- product complex of the gas-phase protolysis MnCp2 + CH3SH → Mn(CH3S)Cp + CpH, sextet: ωB97X-D3(BJ) d(Mn–C) for the bond broken by the reaction 2.70 Å, Mayer bond order of the Mn–C bond broken in the reaction 0.37, d(H–S) for the bond broken by the reaction 2.57 Å, Mayer bond order of the H–S bond broken in the reaction 0.02, manganese–sulfur distance for the bond that the reaction forms 2.30 Å, bond order (Mayer) of the Mn–S bond formed on going from reactants to products 0.97